formula	case	functional	remark	O K-edge XANES onset energy at σ = 0.25 Mb [eV]	centroid energy of the O K-edge absorption spectrum between 528 and 548 eV [eV]	photon energy at the only peak of the oxygen K-edge X-ray absorption spectrum [eV]
reduced-density amorphous InGaZnO4 (ρ = 5.24 g cm⁻³)	O atom (neighbours Ga at 1.90 Å (which has 4 O), Ga at 1.93 Å (5 O), In at 2.06 Å (4 O); 2.32 Å from the defect) at an O vacancy (charge +2; the missing O was bonded to 1 In, 1 Ga and 1 Zn; nearest metals Ga at 2.1 Å, In at 2.4 Å, Zn at 2.4 Å, Zn at 2.8 Å and In at 3.2 Å), broadening width 1 eV, energies corrected to reproduce the experimental peak in ZnO	LAK with a full core hole on r2SCAN geometries	such values missed their lab check; a learned potential made the glass	531.94	538.40	536.3